First-principles data

r2SCAN ΔSCF on r2SCAN+rVV10 geometries run on OH-terminated m-ZrO2(-111) (4.5 bridging OH nm⁻²), surface Zr atom (bonded to 6 O, and to S of the adsorbate; 1.8 Å below the adsorbate-free surface's top heavy atom; one of 2 alike) beside reacted H2S (split into SH (on Zr) and H (on O)), surface coverage 0.75 nm⁻² (remark: its lab check passed, but had no case like this; its calibration, in a metal, may not carry over; other products may be lower; less sure for a transition metal in a compound) finished: core-level Zr 3d5/2 binding energy (from the vacuum level of the adsorbate-free surface, calibrated to one measured line) = 186.09 eV